Calculated properties

Calculations on a Si dangling bond (backed by three Si, a model of the Pb1 centre) near the interface of Si4O5N2 on a Si(001) substrate (depth in Si = 1.1 Å, relative to interface 2) with HSE06 (remark: one site in one model; this method failed its lab check) yield a Fermi level above the amorphous Si4O5N2 VBM at which charge states 0 and -1 have equal formation energy of 3.34 eV and a (0/-1) charge transition level below the CBM of amorphous Si4O5N2 of 2.67 eV.